Computed values

At the r²SCAN+rVV10 level, β-Si₃N₄(101̄0) after adsorption of 1.5 hydrogen atoms per nm² on the clean surface (1.32 nm² cell) shows a change in the vacuum level from the unmodified surface, with potentials aligned deep in the slab of -0.33 eV. At the hybrid DFT (HSE06) level, the Mg(Al)-Zn(Al) complex in alpha-Al₂O₃ (charge +1, spin 3/2, about C1 symmetry, nucleus: Zn with 5 O at 1.90 to 2.07 Å, part of the defect, 5.62 Å from the atom with the most spin) (remark: the isotropic part lacks core polarization) shows an a_iso(⁶⁷Zn) of -35.1 MHz and a b(⁶⁷Zn) (hyperfine convention A∥ = a + 2b) of -4.57 MHz. At the PBEsol ΔSCF on r²SCAN+rVV10 geometries level, a V atom (in C6H16O4V; bonded to 4 O, and to O of the surface) of the adsorbed product of the step O-VO(OiPr)2* + H2O → O-V(OH)2(OiPr)2* (earlier: VO(OiPr)3 binds at O-H and loses OiPr as iPrOH) on α-cristobalite SiO2(101) with 4.9 single silanols per nm² (coverage 0.61 per nm²) (remark: its lab check passed, but had no case like this; its calibration, in a metal, may not carry over; the product may have lower forms; less sure, as electrons probably drifted into a level that the hole pulls down; less sure for a transition metal in a compound) shows a V 2p3/2 core-level binding energy (CLBE, from the surface's pre-adsorption vacuum level, aligned to one measured peak) of 522.98 eV. At the LAK on r²SCAN geometries level, an H on metal at an O vacancy holding one H (charge +1) in a-InGaZnO₄ model prepared by cooling at 3 K/ps (remark: such values missed their lab check, which had only other elements; a learned potential made the glass; some sites include a lasting rearrangement of the glass) shows a site-averaged ²H quadrupolar coupling magnitude abs(C_Q) over 7 sites bonded to 1 In and 1 Zn of 0.052 MHz. At the r²SCAN+rVV10 level, the reaction NH3(g) + C2H5* → NH2* + C2H6(g) (exchange with a surface group; the molecule's H atom bonds to the surface group's C atom, and the rest of the molecule stays on the surface) at a surface Ga atom on otherwise adsorbate-free GaN(112̄0) surface (a neighbouring N bears H, 1.14 nm² cell) (remark: not checked against measurements) shows a precursor-state adsorption energy before reaction (negative = bound) of -1.92 eV, a reaction energy after desorption of the gaseous product, relative to the separated reactants of 0.23 eV, a reaction energy from separated reactants to separated products, best site found of -0.60 eV, an energy of the adsorbed products relative to the separated reactants, before desorption of -0.21 eV and a desorption energy of the gas-phase product of 0.44 eV. According to DFT (r2SCAN), K on Al's site in AuAl2 [Fm-3m] (rich limits set by the pure elements or spontaneous vacancies, ignoring other compounds) (remark: not checked against measurements; may not be converged with the cell's size) has a solution energy of K under Au-rich conditions, relative to bulk K of 2.59 eV and a solution energy of K under Al-rich conditions, relative to bulk K of 3.32 eV. At the LAK on r²SCAN geometries level, an O atom (bonded to 1 In, 1 Ga and 2 Zn; 3.18 Å from the defect) at interstitial H (charge -1; as H on metal; nearest metals Zn at 1.7 Å, Zn at 1.8 Å, In at 3.0 Å, Ga at 3.0 Å and In at 3.2 Å) in amorphous In-Ga-Zn oxide (In:Ga:Zn = 2:1:2) (remark: such values missed their lab check; a learned potential made the glass; usually not the lowest form at this charge) shows a ¹⁷O C_Q of 2.74 MHz. According to hybrid DFT (HSE06), N interstitial defect near the interface between SiO₂ and the underlying Si₃N₄ (3.1 Å into the amorphous Si3N4 from interface 1, bonded to 1 N + 2 Si at charge +1, bonded to 3 Si at charge -3) (remark: one site in one model) has a net spin moment, q = -3 of 0.00 μB, a minimum bond length at the N atom (N–Si bond), charge state -3 of 1.660 Å and an IAO charge of the N atom, charge state -3 of -1.12 e. At the RPBE//rev-vdW-DF2 level, *(CH₃)₃CNH₂ → *CH₃C(CH₂)(CH₃)NH₂ + *H on Mo(110) predosed with iodine to 5.3 atoms nm⁻² (1.12 nm² cell) shows a change in transition-state energy from the clean surface, with both energies relative to the gas of 1.51 eV. According to LAK with a full core hole on r²SCAN geometries, an O atom (neighbours Ga at 1.89 Å (which has 5 O), Ga at 1.91 Å (5 O), Zn at 2.09 Å (4 O), Zn at 2.32 Å (5 O); 3.71 Å from the defect) at an O vacancy (charge +2; the missing O was bonded to 1 Ga and 3 Zn; nearest metals Ga at 2.1 Å, Zn at 2.7 Å, Zn at 2.8 Å, Zn at 2.9 Å and Ga at 3.2 Å) in amorphous GaZnO_x (Ga/Zn = 1/1) (remark: such values missed their lab check; a learned potential made the glass; includes a lasting rearrangement of the glass) has an O K-edge XAS onset shift vs. the same atom in the defect-free structure of 0.03 eV and a defect-induced shift of the same atom's O K-edge absorption centroid of -0.13 eV. According to r²SCAN+rVV10, NaCl-type ZnO with Sn on 4.17% of cation sites, compensated by 4.17% cation-site vacancies (stress-free, one quasi-random Zn44Sn2O48 cell) (remark: not checked against measurements) has an a-axis length of 4.267 Å. At the DFT (r2SCAN) level, Zr on Hf's site next to Zr on Hf's site in monoclinic HfO2 [P21/c] (charge 0, atom: O with 2 Zr at 2.15 to 2.25 Å and 2 Hf at 2.16 to 2.23 Å, 2.2 Å from the defect) shows a QTAIM atomic charge of O in the ground state of -1.36 e and a change in O Bader charge relative to the perfect crystal of -0.01 e. According to HSE06 on r²SCAN+rVV10 geometries, Se-site-doped 2H-MoSe₂ (P63/mmc) with an atomic ratio Sb/(Se + Sb) of 2.08% (6.7×10²⁰ cm⁻³) (bulk layered crystal, periodic array of neutral dopants, at the undoped r2SCAN+rVV10 lattice, no spin-orbit coupling) (remark: this method missed its lab check) has a calculated Δ(EC − EV) of the pristine host with the same density p of jellium-compensated holes of -0.033 eV. At the DFT (r2SCAN) level, Bi substituting for Cu at the Σ9 (221)[1-10] symmetric tilt grain boundary in fcc Cu (one Bi atom per 0.39 nm² of boundary, pulled along its normal at 0 K with the lateral lattice held, 80-site bicrystal 5.1 Å across at its narrowest with boundaries 12 Å apart) (remark: less sure, as a step didn't converge; a rearranged structure's, as it gave way in part first, so it may depend much on the loading steps) shows an average of the two in-plane normal stresses at the normal-stress maximum, tension positive of 5.7 GPa and a shear stress on the boundary plane at the peak normal stress of 0.1 GPa. According to optB88-vdW//rev-vdW-DF2, Al(iPr-amd)(CH3)2 adsorbed on Al/Cu-terminated η2-CuAl(001) (axes b < c < a) (iPr-amd: N,N'-diisopropylacetamidinate) (remark: the same calculation in rev-vdW-DF2 missed its lab check) has an Ead (negative = bound) of -1.50 eV and an E_form using solid Al and CH₄, NH₃ and H₂ gases as references of 4.86 eV. At the binary-encounter-Bethe (BEB) theory on G0W0 levels//ωB97X-D3(BJ) level, gaseous SH(NEt2) (name: (diethylamido)hydridosulfur) (remark: not checked against measurements) shows a Maxwellian electron-impact ionization rate coefficient at Te = 2 eV of 5.2e-16 m³/s, a Maxwellian electron-impact ionization rate coefficient at Te = 3 eV of 4e-15 m³/s, a Maxwellian electron-impact ionization rate coefficient at Te = 5 eV of 2.5e-14 m³/s and a Maxwellian electron-impact ionization rate coefficient at Te = 10 eV of 1.3e-13 m³/s.